First-principles data

At the G₀W₀@r2SCAN + r2SCAN relaxation energies level, a Pd substitutional on Hf (PdHf) in o-HfO$_{2}$ (space group No. 29) (remark: less sure for a partly filled d or f shell; a charge may not be stable; the carriers may be the host's own; the host's gap may be too narrow; not converged with the cell's size; not checked against measurements) shows a transition level above valence band (+2/+1) of 0.14 eV.
At the PBEsol level, Si solute atom at a CSL interface of Mo(110) and Ru(0001) (Γ = 1/1.05 atoms/nm², 15:16 interface supercell, twisted by 24.7°, Ru lattice strained 3% and 0.9%) (remark: the same calculation in r2SCAN missed its lab check; an idealized interface, with no sites tried inside the Ru) shows a Rice-Wang change in the work of separation per solute atom (negative if embrittling) (solute on the Ru fracture surface) of 0.05 eV.